First-principles data

Formula; Symmetry; System; Theory; Remark; Result
BaSr3C8; C2; -; LDA; doubtful: the cell isn't fully relaxed; formation energy per atom 0.17 eV atom⁻¹
Cd2MgBeTe3Se; Cm, no. 8; -; AM05; -; electron band mass 0.13 m_e
La4Pt2Cu3Ag3; Fmm2; -; HISS; doubtful: it relaxed to a cell whose proportions differ from the given one's by over 8%; "DOS within ~0.4 eV of EF 0.535 states/eV per atom; formation energy referenced to the Pmm2 phases of La2PtCu3 and La2PtAg3 13.22 meV per atom"
TiSiO4; I-4, no. 82; -; PBEsol; -; atomic volume 20.5 A^3/atom
lithium strontium arsenide LiSrAs; P-6m2, no. 187; on the lattice of LiSrP; PBEsol+D3(BJ); -; calculated energy gap 0.55 eV
strontium iron gold oxide Sr2FeAuO6; R-3, no. 148; -; PBEsol; not the ground state; formation energy per atom -1.63 eV atom⁻¹
tungsten gallium carbide W2GaC; R3m, no. 160; +2.4% biaxial strain in the (0001) plane, other dimensions held; PBEsol; -; "DOS within ~0.2 eV of EF 0.623 states/eV per atom; ⟨vF⟩ 4.861 10⁵ m/s; strain energy per atom 19.46 meV per atom; average in-plane normal stress (+ tensile, − compressive) 9.390 GPa"
intermetallic V2Zn5In; C222, no. 21; -; PET-OMat-S (machine-learned potential); -; "Voigt–Reuss–Hill shear modulus 14.57 GPa; VRH Young's modulus 40.99 GPa; Poisson's ratio (Voigt–Reuss–Hill average) 0.407; longitudinal sound speed in the polycrystalline material 3.618 km s⁻¹; transverse acoustic velocity vT in polycrystalline form 1.435 km s⁻¹; Debye temperature from elastic constants 192.3 K"